formula	space group	system	method	remark	highest optical phonon frequency at Γ [cm^-1]
W2N	P63/mmc	+1.6% biaxial strain in the (0001) plane	HSE06	without LO-TO splitting	584